Formula; Space group; Case; Theory; Remark; Result
CsSrIrH6; F-43m; -; TPSS; -; computed band-gap energy 3.26 eV
Sn₂PAs; R3m; -; PET-MAD-S 1.6+D3(BJ) (machine-learned potential); -; lowest zone-center optical phonon frequency (negative if imaginary) 38.80 cm-1
WRh₅; P6̄2m; -; r2SCAN; -; ρλ along the c-axis 5.262 10⁻¹⁶ Ω m²
Mg₂HgZn₃Te₆; P3m1; -; MACE-MPA-0 (machine-learned potential); -; B_0 39 GPa
TiCo2Ge; Fm-3m; +2% biaxial strain in the (110) plane; HSE06; doubtful; "density of states within about 0.2 eV of the Fermi energy 0.115 states/eV per atom; electron spin polarization in an energy window around E_F 97.23 %; highest spin magnetic moment among all atomic sites 1.414 μB"
LaGaOTe₂; Pca2₁; -; MACE-MPA-0 (machine-learned potential); -; volume 25.3 Å³ per atom
Na₂H₂ClF₃; Pm; -; PBEsol; -; "Hill shear modulus 7.31 GPa; VRH Young's modulus 18.76 GPa; maximum zone-centre phonon frequency ω_max of the modelled cell 2054 cm-1; enthalpy of mixing ΔH_mix from the Pnnm end members NaHF₂ and NaHCl₂ 27.48 meV per atom; Poisson's ratio from the Hill-averaged bulk and shear moduli 0.283; polycrystalline longitudinal sound velocity 3.464 km/s"
ScPdAs; F-43m; -; LDA; -; "harmonic mean of the directional hole effective masses 0.231 mₑ; Hill shear modulus 46.59 GPa; VRH Young's modulus 124.8 GPa; elastic stiffness constant C11 168.6 GPa; elastic stiffness constant C12 110.7 GPa"
FrOsF₆; R3̄m; -; optB86b-vdW; -; computed band-gap energy 1.26 eV
Na₂BrCl; P4/mmm; 3 + 3 superlattice; r2SCAN; -; volume 24.0 Å³ per atom
ZrRhPdAu; Pmmm; -; r2SCAN+SOC; -; "density of states within about 0.2 eV of the Fermi energy 0.187 states/eV per atom; Fermi velocity averaged over the Fermi surface 3.697 10⁵ m/s"
Sr2AgAuO4; C2/m; -0.5% biaxial strain in the (100) plane; HSE06; -; lowest zone-center optical phonon frequency (negative if imaginary) 61.33 cm-1